Computed values

Compound, Space group, Method, Result
trigonal IrMnMgO6, No. 163, HSE06, max. abs. magnetic moment per Mn atom (within atomic spheres) 2.63 μ_B; max. abs. magnetic moment per Ir atom (within atomic spheres) 1.06 μ_B; max. abs. magnetic moment per O atom (within atomic spheres) 0.19 μ_B
tetragonal InZn2AuSr, No. 107, r²SCAN, width of the hyperbolic region 0.00 eV; average interband contribution to Im(ε) in the 800–2500 nm range 28